Simulation summary

PBEsol run on cubic ordered NaBr₀.₇₅Cl₀.₂₅ (space group Pm3̄m) finished: εs = 7.1
SevenNet-0 (machine-learned potential) run on trigonal Ga₂AlP₂As (space group P3m1) finished: VRH shear modulus G = 31.08 GPa, Hill Young's modulus EH = 81.79 GPa, second-order elastic constant C11 = 116.5 GPa, second-order elastic constant C12 = 52.67 GPa, second-order elastic constant C13 = 48.83 GPa, second-order elastic constant C33 = 133.4 GPa
PBE run on tetragonal TiNbCN (space group P4/mmm) finished: cell parameter a = 3.102 Å, lattice constant c = 4.366 Å
PBEsol+D3(BJ) run on 2H-CdI2 (space group P-3m1), sheet, 2 layers finished: electron effective mass = 0.42 m₀
PBE0 run on chalcopyrite magnesium silicon phosphide, indium atom occupying a silicon lattice site (InSi), 25% In (remark: doubtful) finished: net spin magnetisation per cell = 0.112 Bohr magnetons, maximum local spin moment = 0.012 Bohr magnetons
HSE06 run on Cd2HgSeTe2 (space group P3m1), (11-20) surface, 6.8 Å film finished: theoretical Eg^dir = 1.817 eV
MACE-MPA-0 (machine-learned potential) run on monoclinic LaYTa₂O₈ (space group P2) finished: compression modulus = 128 GPa
r2SCAN+D3(BJ)-ATM run on tetragonal ordered Ga₀.₇₅Al₀.₂₅As (space group P4̄m2), germanium atom occupying a gallium lattice site (GeGa) (site 1 of 2), under +1% of biaxial strain in the (001) plane, 1 in 12 finished: theoretical maximum bandgap in the neighbourhood of the Fermi energy = 0.763 eV, theoretical energy gap between occupied and unoccupied states = 0.000 eV; vs expt.: Ga0.75Al0.25As (alloy, F-43m): band gap 1.81 eV (film, 300 K, direct, reflectivity)